First-principles data

Formula & Case & Functional & Remark & Result \\
\hline
BH3 adsorbed on Ir(111) precovered with hexafluoroacetylacetonate at 1.9 per nm² & 1.61 nm² cell, hfac: hexafluoroacetylacetonate & rev-vdW-DF2 & - & net charge of the adsorbed species by Bader analysis 0.10 e; adsorption-induced work function change -0.09 eV; highest-frequency harmonic mode of the adsorbate 1812 cm^-1 \\
Al(CH3)Cl(ads) on Rh(100) & - & rev-vdW-DF2 & some starts fell apart, so it may be short-lived & net charge of the adsorbed species by Bader analysis 0.74 e; adsorbate-induced work function change, one adsorbate per 1.16 nm² -0.25 eV; highest-frequency harmonic mode of the adsorbate 3029 cm^-1 \\
HCHO adsorbed on Mo(110) precovered with 10.7 O per nm² & 1.12 nm² cell & rev-vdW-DF2 & the layer has a lower arrangement that the search missed & net charge of the adsorbed species by Bader analysis -0.79 e; adsorption-induced work function change -0.02 eV; highest-frequency harmonic mode of the adsorbate 2955 cm^-1 \\